Calculated properties

Crystal; Space group; Case; Functional; Bulk modulus [GPa]; experiment
Li2HgSiS2Se2; Aem2; -; PET-OMat-S (machine-learned potential); 34; -
Fe6Si; R-3m; -; MACE-MPA-0 (machine-learned potential); 184; -
RbK4CuBi2; R-3m; -; PET-MAD-S 1.6 (machine-learned potential); 17; -
Ba8InN4; R-3m; -; PET-OMat-S (machine-learned potential); 16; -
9R-ZnS; -; -; SOGGA; 81; ZnS (phase not stated): bulk modulus = 77.1 GPa
Pb5SSe3Te; R3m; -; PET-OMat-S (machine-learned potential); 43; -
YInHf2O7; Imma; on the lattice of YInIr2O7; SevenNet-l3i5 (machine-learned potential); 227; -
LuCoC2; P4/nmm; -; DFT-PBEsol; 211; -
Pt3PdNi4; Pmm2; -; DFT-PBEsol; 240; -
LaCoAl6; P4/mmm; -; hybrid DFT (HSE06); 91; -
VGeO4; I-4; -; DFT-PBEsol; 17; -
Sb2S2Se; R-3m; -; rev-vdW-DF2; 37; -
MgB2GeN4; I-42m; -; PET-MAD-S 1.6 (machine-learned potential); 252; -
Fe3Pd3Ni2; Pmmm; -; SevenNet-0 (machine-learned potential); 116; -
TaMnPd6; P-6m2; -; PET-OMat-S (machine-learned potential); 138; -
Li3AcAs2; P-3m1; -; DFT-PBEsol; 51; -